First-principles data

## TiGeO4 (I-4m2)
PET-OMAD-S (machine-learned potential) results
volume: 11.0 Å³ per atom